Simulation summary

BEEF-vdW on rev-vdW-DF2 geometries predicts that an ordered monolayer of the thiol C10H5F17S (R-SH → RS* + H*, R = 1H,1H,2H,2H-perfluorodecyl, H* on a surface anion) on bare monoclinic ZrO2(001) (remark: not checked against measurements; the surface may rebuild to a lower form; a small difference, which magnifies errors; at one density or more, includes a rearrangement of the surface) has a reaction energy per added molecule (on going from 1.86 to 2.48 per nm², negative if favourable) of -2.1 eV and a reaction energy per added molecule (on going from 2.48 to 3.73 per nm², negative if favourable) of -1.3 eV. RPBE on r2SCAN+rVV10 geometries gives single Cd atom on freestanding monolayer 1H-MoSe$_{2}$ with one Mo and its six coordinating Se atoms removed (remark: the same calculation in r2SCAN+rVV10 missed its lab check; the empty opening is metastable) a binding energy (at its deepest site, against the free atom, positive if bound) of 2.58 eV and an energy relative to an adatom on the pristine sheet (at its deepest site) of -2.73 eV.